| compound | system | functional | remark | result |
|---|---|---|---|---|
| m-hafnium(IV) oxide | native Hf interstitial (Hfᵢ), net spin 1 μB at charge +1 and 0 μB at charge 0, in a metastable form at charge 0 | HSE06 + one-dimensional multiphonon theory | near or past the s-wave limit, so it only shows fast capture; such values missed their lab check badly, and real capture can be far faster | direct multiphonon capture cross-section at 300 K (electron capture at charge +1) 2.7e-13 cm²; direct multiphonon capture cross-section at 150 K (electron capture at charge +1) 4.9e-13 cm²; direct multiphonon capture cross-section at 450 K (electron capture at charge +1) 1.9e-13 cm²; direct multiphonon capture coefficient at 300 K (electron capture at charge +1) 2.5e-06 cm³/s; activation energy of the capture cross-section near 300 K (electron capture at charge +1) -0.02 eV |
| β-trisilicon tetranitride | Ge dopant on a N site (GeN), on the N site with 3 Si neighbours at a mean 1.73 Å, net spin 1 μB at charge 0 and 0 μB at charge -1, in a metastable form at charge -1 | HSE06 + one-dimensional multiphonon theory | one charge is never the lowest (negative U); depends on where the coupling is taken; such values missed their lab check badly, and real capture can be far faster | direct multiphonon capture cross-section at 300 K (electron capture at charge 0) 7e-19 cm²; direct multiphonon capture cross-section at 150 K (electron capture at charge 0) 7.9e-19 cm²; direct multiphonon capture cross-section at 450 K (electron capture at charge 0) 8.4e-19 cm²; direct multiphonon capture coefficient at 300 K (electron capture at charge 0) 9.7e-12 cm³/s; activation energy of the capture cross-section near 300 K (electron capture at charge 0) 0.00 eV |